[r2SCAN meta-GGA] WC in P-6m2, #187, V_C–N complex (remark: not checked against measurements): log₁₀ c_v for 50% N trapping at 100 °C (c_v in vacancies per host atom) = -103.3, log₁₀ c_v for 50% N trapping at 400 °C (c_v in vacancies per host atom) = -57.5, log₁₀ c_v for 50% N trapping at 800 °C (c_v in vacancies per host atom) = -36.2
[r2SCAN+rVV10 on rescaled r2SCAN geometries] Os in P6_3/mmc, #194, N–vacancy complex (remark: not checked against measurements): log₁₀ c_v for 50% N trapping at 100 °C (c_v in vacancies per host atom) = -31.7, log₁₀ c_v for 50% N trapping at 400 °C (c_v in vacancies per host atom) = -17.8, log₁₀ c_v for 50% N trapping at 800 °C (c_v in vacancies per host atom) = -11.3
[PBEsol on rescaled r2SCAN geometries] V2AlC in P63/mmc, N trapped at a vacancy of Al (remark: not checked against measurements): log₁₀ c_v for 50% N trapping at 100 °C (c_v in vacancies per host atom) = -5.3, log₁₀ c_v for 50% N trapping at 400 °C (c_v in vacancies per host atom) = -3.5, log₁₀ c_v for 50% N trapping at 800 °C (c_v in vacancies per host atom) = -2.7
[r2SCAN+rVV10 on rescaled r2SCAN geometries] Ti2AlC in P6_3/mmc, #194, V_C–N complex (remark: not checked against measurements): log₁₀ c_v for 50% N trapping at 100 °C (c_v in vacancies per host atom) = -55.3, log₁₀ c_v for 50% N trapping at 400 °C (c_v in vacancies per host atom) = -30.9, log₁₀ c_v for 50% N trapping at 800 °C (c_v in vacancies per host atom) = -19.6